Relaxed structures from a DFT study of one F atom on free-standing graphene with a six-atom hole (one ring) whose 6 rim atoms are replaced by N

They can include metastable forms, forms that only their symmetry keeps from distorting, and reference structures, such as a clean host or a free molecule. Many lattices were held, and may come from another functional. Learned potentials proposed many of the starting structures, and made any amorphous part.

A sheet (60 C, 1 F and 6 N atoms, net moment 1 μB), relaxed in r2SCAN+rVV10:
67
Lattice="14.7365 0 0 -7.3683 12.7622 0 0 0 14" pbc="T T F"
C 3.616 0.742 6.038
C 6.131 0.706 6.049
C 11.118 0.756 6.048
N 2.458 1.418 6.03
C 4.888 1.411 6.043
C 7.371 1.41 6.048
C 9.848 1.417 6.043
N 12.273 1.426 6.032
N -0.004 2.838 6.019
C 2.45 2.761 6.032
C 4.898 2.828 6.044
C 7.368 2.838 6.038
C 9.836 2.831 6.028
C 12.282 2.769 6.018
C -1.168 3.506 6.015
C 1.162 3.502 6.026
C 3.665 3.528 6.044
C 6.138 3.545 6.044
C 8.597 3.546 6.031
C 11.069 3.53 6.018
C -1.224 4.939 6.016
C 1.218 4.936 6.031
C 8.595 4.963 6.03
C 11.056 4.959 6.016
C -2.455 5.664 6.015
C -0.004 5.655 6.025
C 2.449 5.661 6.049
C 7.368 5.674 6.046
C 9.83 5.676 6.023
C -2.463 7.085 6.021
C -0.006 7.083 6.034
C 9.823 7.097 6.031
C -3.691 7.804 6.027
C -1.231 7.796 6.028
C -3.703 9.233 6.036
C -1.234 9.216 6.037
C -2.472 9.932 6.037
N -4.911 11.341 6.048
C -2.481 11.348 6.043
C -3.753 12.017 6.041
C 8.605 0.708 6.06
C 3.675 4.956 6.057
C 6.141 4.964 6.054
C 4.906 5.681 6.075
C 2.452 7.083 6.068
C 4.915 7.097 6.118
C 7.369 7.105 6.063
C 1.222 7.795 6.056
C 3.68 7.809 6.125
C 6.152 7.819 6.117
C 8.592 7.825 6.054
C 1.223 9.212 6.069
C 8.543 9.251 6.077
C -0.005 9.922 6.055
C 2.461 9.923 6.129
C -4.917 9.997 6.051
C -0.003 11.346 6.066
C 2.472 11.345 6.132
C 1.243 12.048 6.086
C 3.769 12.021 6.126
C -1.237 12.051 6.052
C 3.672 9.217 6.193
C 6.225 9.246 6.188
N 7.364 9.914 6.152
N 4.913 11.396 6.206
C 4.919 9.998 6.51
F 4.94 9.967 7.985

A sheet (60 C, 1 F and 6 N atoms, net moment 1 μB), relaxed in r2SCAN+rVV10:
67
Lattice="14.7365 0 0 -7.3683 12.7622 0 0 0 14" pbc="T T F"
N 7.367 9.894 6.143
C -4.917 9.972 6.149
C 4.915 9.972 6.15
N -4.911 11.313 6.146
N 4.908 11.313 6.147
C 3.615 0.715 6.176
C 6.13 0.677 6.187
C 8.604 0.677 6.188
C 11.119 0.715 6.175
N 2.457 1.39 6.177
C 4.886 1.383 6.192
C 7.367 1.382 6.194
C 9.848 1.383 6.193
N 12.276 1.391 6.175
C 2.456 2.732 6.206
C 12.277 2.733 6.204
C 4.898 2.799 6.199
C 7.367 2.808 6.198
C 9.835 2.799 6.199
C -1.189 3.483 6.211
C 1.186 3.482 6.212
C 3.668 3.499 6.202
C 6.138 3.515 6.198
C 8.596 3.515 6.198
C 11.065 3.499 6.202
C -1.226 4.911 6.168
C 1.223 4.91 6.169
C 3.679 4.928 6.186
C 6.141 4.933 6.192
C 8.593 4.933 6.192
C 11.055 4.929 6.186
C -2.459 5.636 6.164
C -0.001 5.627 6.165
C 2.456 5.635 6.165
C 4.907 5.647 6.183
C 7.367 5.645 6.187
C 9.827 5.647 6.182
C -2.464 7.058 6.156
C -0.001 7.056 6.157
C 2.462 7.058 6.157
C 4.914 7.069 6.168
C 7.367 7.077 6.173
C 9.82 7.069 6.168
C -3.692 7.776 6.158
C -1.229 7.77 6.153
C 1.227 7.77 6.154
C 3.69 7.776 6.159
C 6.146 7.795 6.164
C 8.588 7.795 6.164
C -3.703 9.206 6.153
C -1.231 9.188 6.154
C 1.229 9.188 6.155
C 3.701 9.206 6.155
C 6.203 9.229 6.151
C 8.532 9.228 6.15
C -2.472 9.905 6.155
C -0.001 9.895 6.157
C 2.469 9.905 6.156
C -2.483 11.321 6.162
C -0.001 11.321 6.167
C 2.48 11.321 6.163
C -3.753 11.989 6.158
C -1.238 12.026 6.173
C 1.235 12.026 6.173
C 3.75 11.99 6.159
N -0.002 2.847 6.258
F -0.01 1.889 7.857

A sheet (60 C, 1 F and 6 N atoms, net moment 1 μB), relaxed in r2SCAN+rVV10:
67
Lattice="14.7365 0 0 -7.3683 12.7622 0 0 0 14" pbc="T T F"
F 5.718 11.811 6.363
N 4.897 11.336 7.507
C 3.618 0.745 7.635
C 6.132 0.711 7.629
C 8.603 0.714 7.611
C 11.11 0.755 7.585
N 2.459 1.421 7.637
C 4.887 1.413 7.632
C 7.365 1.417 7.62
C 9.84 1.423 7.599
N 12.279 1.428 7.607
N 0.002 2.844 7.635
C 2.453 2.762 7.636
C 4.899 2.829 7.629
C 7.368 2.84 7.618
C 9.837 2.836 7.608
C 12.286 2.765 7.618
C -1.162 3.51 7.63
C 1.167 3.507 7.636
C 3.667 3.527 7.632
C 6.138 3.545 7.622
C 8.598 3.548 7.614
C 11.071 3.533 7.611
C -1.218 4.944 7.629
C 1.225 4.942 7.634
C 3.68 4.956 7.629
C 6.142 4.962 7.618
C 8.599 4.965 7.614
C 11.062 4.96 7.616
C -2.449 5.668 7.623
C 0.005 5.661 7.632
C 2.457 5.666 7.632
C 4.909 5.671 7.621
C 7.371 5.674 7.614
C 9.833 5.678 7.614
C -2.456 7.091 7.625
C 0.007 7.093 7.629
C 2.466 7.089 7.627
C 4.919 7.094 7.612
C 7.374 7.102 7.608
C 9.826 7.101 7.616
C -3.685 7.809 7.623
C -1.222 7.804 7.628
C 1.234 7.803 7.623
C 3.698 7.803 7.619
C 6.151 7.812 7.599
C 8.594 7.822 7.611
C -3.697 9.237 7.629
C -1.223 9.223 7.628
C 1.243 9.227 7.613
C 3.714 9.234 7.594
C 6.208 9.245 7.586
C 8.537 9.258 7.618
C -2.465 9.938 7.632
C 0.006 9.931 7.623
C 2.475 9.938 7.596
C 4.937 9.948 7.555
N 7.375 9.921 7.608
C -4.911 10.002 7.63
N -4.906 11.343 7.635
C -2.477 11.353 7.633
C 0.003 11.355 7.626
C 2.486 11.363 7.593
C -3.749 12.021 7.635
C -1.234 12.059 7.631
C 1.237 12.065 7.619
C 3.715 12.065 7.555

A sheet (60 C, 1 F and 6 N atoms, net moment 1 μB), relaxed in r2SCAN+rVV10:
67
Lattice="14.7365 0 0 -7.3683 12.7622 0 0 0 14" pbc="T T F"
F 2.461 9.93 5.988
C 2.462 9.931 7.504
C 1.203 9.204 7.82
C 3.723 9.219 7.824
C 2.476 11.379 7.823
C 2.451 5.672 7.932
C -0.007 7.086 7.949
C 2.459 7.085 7.884
C 1.216 7.802 7.884
C 3.694 7.809 7.888
C -1.236 9.214 7.949
C -0.004 9.916 7.885
C 4.913 9.989 7.893
N 4.906 11.341 7.893
C -0.004 11.351 7.884
C 3.738 12.024 7.893
C -1.231 12.051 7.932
C 1.241 12.058 7.888
C 3.619 0.744 7.975
C 6.133 0.709 7.96
C 8.605 0.713 7.954
C 11.116 0.744 7.954
N 2.461 1.422 7.978
C 4.891 1.412 7.975
C 7.367 1.414 7.974
C 9.845 1.415 7.97
N 12.275 1.419 7.971
N -0.001 2.841 7.986
C 2.453 2.764 7.975
C 4.9 2.83 7.984
C 7.368 2.839 7.995
C 9.836 2.83 7.996
C 12.282 2.76 7.99
C -1.167 3.504 7.989
C 1.164 3.508 7.973
C 3.667 3.531 7.975
C 6.137 3.545 7.993
C 8.597 3.545 8.004
C 11.068 3.527 8.001
C -1.224 4.938 7.988
C 1.218 4.941 7.956
C 3.68 4.958 7.96
C 6.141 4.963 7.995
C 8.594 4.963 8.011
C 11.056 4.957 8.008
C -2.458 5.663 7.998
C -0.004 5.655 7.967
C 4.907 5.675 7.974
C 7.367 5.674 8.004
C 9.828 5.675 8.012
C -2.468 7.085 7.991
C 4.919 7.097 7.954
C 7.368 7.105 7.996
C 9.819 7.098 8.008
C -3.694 7.804 7.998
C -1.233 7.798 7.965
C 6.147 7.82 7.97
C 8.588 7.823 8.001
C -3.705 9.235 7.988
C 6.201 9.256 7.955
C 8.53 9.257 7.989
C -2.474 9.933 7.967
N 7.366 9.922 7.971
C -4.918 10.001 7.989
N -4.909 11.343 7.986
C -2.482 11.348 7.956
C -3.749 12.017 7.973
